RhLiZnGa in Pm, 1 + 1 superlattice / r²SCAN / average distance between Zn and its 11 nearest neighbours 2.674 Å / average distance between Li and its 11 nearest neighbours 2.681 Å